Computed values

Within PBE, HfWO₄ [#4] is found to have a mean nearest-neighbour (NN) distance of tungsten for a coordination number of 7 of 2.104 Å.